We ran ωB97X-D3(BJ) on gaseous BCl2(NHtBu) (name: (tert-butylamino)dichloroborane) and found that its vibrational zero-point energy is 4.012 eV.
When cod adsorbed on Pt(111) (cod: 1,5-cyclooctadiene) is calculated with r²SCAN+rVV10//rev-vdW-DF2 (remark: the same calculation in rev-vdW-DF2 missed its lab check on binding energies), the adsorption Gibbs free energy ΔG_ads(T, p) at T = 200 °C and p = 10 Pa, harmonic approximation is -1.25 eV, the adsorption Gibbs free energy ΔG_ads(T, p) at T = 300 °C and p = 10 Pa, harmonic approximation is -0.94 eV and the adsorption Gibbs free energy ΔG_ads(T, p) at T = 400 °C and p = 10 Pa, harmonic approximation is -0.63 eV.
When the Ti(CH₃)₂* + H* -> Ti(CH₃)* + CH₄* step on the Al-terminated Al₃Ti(110) slab is calculated with harmonic transition-state theory on rev-vdW-DF2 (remark: this method missed its lab check on barriers; the saddle is only one stage's, and another may be higher; a lower minimum lies just before the saddle; DFT didn't follow the whole path), the log₁₀(k1/s⁻¹), forward step, per site with θ = 1 for each adsorbed reactant, T = 200 °C is 5.5, the log₁₀(k1/s⁻¹), forward step, per site with θ = 1 for each adsorbed reactant, T = 300 °C is 6.9 and the log₁₀(k1/s⁻¹), forward step, per site with θ = 1 for each adsorbed reactant, T = 400 °C is 8.0.
We ran PBE0-D3(BJ)//ωB97X-D3(BJ) on the gas-phase dissociative ionization e⁻ + GaH(NEtMe) → Ga(NEtMe)⁺ + H + 2 e⁻ (remark: not checked against measurements) and found that its thermochemical threshold Eth(0 K) is 8.50 eV.